stannite InMn2CuSe4 (-0.5% [110] uniaxial strain) was studied in MACE-MPA-0 (machine-learned potential), where its E(ε) − E(0) equals 0.080 meV/atom and its uniaxial tensile stress (negative in compression) equals -0.199 GPa.

langasite-type SnGa5La3O14 (biaxially strained by -2% in the (0001) plane) was studied in r²SCAN, where its E(ε) − E(0) equals 7.952 meV/atom and its mean in-plane stress σ_∥ (positive = tensile) equals -4.586 GPa.

YBrClI in P-1 (-1% uniaxial strain along [010]) was studied in rVV10, where its E(ε) − E(0) equals 0.463 meV/atom and its uniaxial tensile stress (negative in compression) equals -0.497 GPa.

trigonal Zn3Hg3Se4Te2 in P3m1, no. 156 (-4.5% [0001] uniaxial strain) was studied in Stillinger-Weber (force field), where its E(ε) − E(0) equals 11.64 meV/atom and its uniaxial tensile stress (negative in compression) equals -3.004 GPa.

orthorhombic AuCeOS in Cmme, no. 67 (shear strain of +3.6% between the [010] and [001] directions) was studied in PET-OMat-S (machine-learned potential), where its E(ε) − E(0) equals 0.930 meV/atom and its shear stress τ equals 0.465 GPa.

Hg3ZnS2Te2 in P3m1 (-2.4% biaxial strain in the (0001) plane) was studied in LDA, where its E(ε) − E(0) equals 10.07 meV/atom and its mean in-plane stress σ_∥ (positive = tensile) equals -2.352 GPa.

SC16 GaAs (-4.5% axial strain along [111] at fixed cross-section) was studied in Tersoff (force field), where its E(ε) − E(0) equals 3.137 meV/atom and its uniaxial tensile stress (negative in compression) equals -2.391 GPa.

Within GGA-PBEsol, tetragonal ZnV8 in I4/mmm, no. 139 (+1% axial strain along [100] at fixed cross-section) is found to have an E(ε) − E(0) of 0.651 meV/atom and a uniaxial tensile stress (negative in compression) of 2.032 GPa.

Within MACE-MPA-0 (machine-learned potential), tetragonal AuCuCs2Cl2Br4 in I4/mmm, no. 139 (-3% [100] uniaxial strain) is found to have an E(ε) − E(0) of 1.022 meV/atom and a uniaxial tensile stress (negative in compression) of -0.323 GPa.

Within PET-OMat-S (machine-learned potential), rhombohedral Cd5SSeTe3 in R3m, no. 160 (biaxially strained by +4.5% in the (0001) plane) is found to have an E(ε) − E(0) of 26.75 meV/atom and a mean in-plane stress σ_∥ (positive = tensile) of 2.743 GPa.

rhombohedral Al3InSb2As2 in R3m, no. 160 (biaxially strained by -0.75% in the (0001) plane) was studied in GGA-PBEsol, where its E(ε) − E(0) equals 1.153 meV/atom and its mean in-plane stress σ_∥ (positive = tensile) equals -0.905 GPa.

NaAu3ZrTe4 in P-42m (-2.4% biaxial strain in the (100) plane) was studied in PET-MAD-S 1.6 (machine-learned potential), where its E(ε) − E(0) equals 6.349 meV/atom and its mean in-plane stress σ_∥ (positive = tensile) equals -1.386 GPa.